Calculated properties

DD-r²SCANH with spin-orbit coupling predicts that CuPN₂ in No. 122 has an excess of the least direct gap over the band gap by DD-r2SCANH of 0.28 eV.

DD-r²SCANH predicts that bridgmanite (MgSiO₃) in No. 62 has an excess of the least direct gap over the band gap by DD-r2SCANH of 0.07 eV.

DD-r²SCANH predicts that MgAl₂SiN₄ in No. 121 has an excess of the least direct gap over the band gap by DD-r2SCANH of 0.20 eV.

DD-r²SCANH with spin-orbit coupling gives ilmenite-type ZnGeO3 in R-3 an excess of the least direct gap over the band gap by DD-r2SCANH of 0.19 eV.

DD-r²SCANH with spin-orbit coupling gives SrZrTeO₆ in No. 149 an excess of the least direct gap over the band gap by DD-r2SCANH of 0.07 eV.

DD-r²SCANH with spin-orbit coupling predicts that Ga₄SnO₇ in No. 31 has an excess of the least direct gap over the band gap by DD-r2SCANH of 0.35 eV.

DD-r²SCANH with spin-orbit coupling gives zincblende Ge₀.₅Si₀.₅ an excess of the least direct gap over the band gap by DD-r2SCANH of 1.53 eV.

DD-r²SCANH with spin-orbit coupling gives kesterite Cu₂BeSnSe₄ an excess of the least direct gap over the band gap by DD-r2SCANH of 0.00 eV.

DD-r²SCANH with spin-orbit coupling gives TeBr in C2/m an excess of the least direct gap over the band gap by DD-r2SCANH of 0.15 eV.

DD-r²SCANH with spin-orbit coupling predicts that MgHfO₃ in No. 161 has an excess of the least direct gap over the band gap by DD-r2SCANH of 0.00 eV.

DD-r²SCANH with spin-orbit coupling predicts that ZnBeGe₂N₄ in No. 31 has an excess of the least direct gap over the band gap by DD-r2SCANH of 0.00 eV.

DD-r²SCANH with spin-orbit coupling predicts that TlSrF₅ in No. 15 has an excess of the least direct gap over the band gap by DD-r2SCANH of 0.08 eV.